{"compound": "clean RuAl(110)", "system": "intact adsorbed N2, adsorbed at an areal density of 1.00/nm²", "method": "r²SCAN on r²SCAN+rVV10 geometries", "electron work function (EWF) with adsorbate [eV]": 4.93}
{"compound": "clean NiAl(110)", "system": "adsorbed atomic N, adsorbed at an areal density of 1.08/nm²", "method": "r²SCAN on r²SCAN+rVV10 geometries", "remark": "a bond of the surface opens", "electron work function (EWF) with adsorbate [eV]": 4.71}